Simulation summary

crystal & space group & functional & result \\
\hline
Cr3IrN & Pm-3m & vdW-DF-C09 & density of states within about 0.2 eV of the Fermi level 1.312 states/eV per atom; largest spin moment on one atom 0.000 μB \\
Ru3Co2 & No. 139 & HSEsol & density of states within about 0.2 eV of the Fermi level 0.619 states/eV per atom; spin polarisation near the Fermi level -12.01 %; largest spin moment on one atom 2.155 μB \\